First-principles data

When a nitrogen-for-oxygen substitution (N_O) in θ-Al2O3 (space group C2/m, No. 12) (charge 0, spin 1/2, on the O site with 3 Al at a mean 1.79 Å, about Cs symmetry, nucleus: Al with 5 O at 1.88 to 2.02 Å and 1 N at 1.91 Å, 1.91 Å from the atom with the most spin) is calculated with HSE06, the ²⁷Al quadrupolar coupling constant is -7.25 MHz, the asymmetry parameter η is 0.62, the local spin population from Voronoi analysis is -0.001 electrons, the l = 0 projected spin population in the atom's PAW sphere is -0.003 electrons, the p-projected spin magnetization within the atom's PAW sphere is -0.004 electrons and the integrated d spin density inside the atomic PAW sphere is 0.001 electrons. When an aluminum vacancy (V_Al) in 2H-AlN (charge -2, spin 1/2, about Cs symmetry, nucleus: Al with 4 N at 1.80 to 1.93 Å, 3.76 Å from the atom with the most spin, mean of 4 alike) is calculated with PBEsol on HSE06 geometries, the ²⁷Al quadrupolar coupling constant is -8.76 MHz and the local spin population from Voronoi analysis is 0.001 electrons.